Calculated properties

Ge(100)-(2×1) with H-saturated dimers (1 H on each dimer Ge), recoil ejection of H from the surface, kick 25° from the outward normal at a random open azimuth to the outermost H, which has 1 H-Ge bond to the surface, 1.28 nm² cell at 0 K, single trajectory after a 3.262 eV recoil by r2SCAN molecular dynamics → F_restoring on H at t = 2.73 fs 2.46 eV/Å, F_restoring on H at t = 6.02 fs 1.28 eV/Å, F_restoring on H at t = 12.08 fs 0.44 eV/Å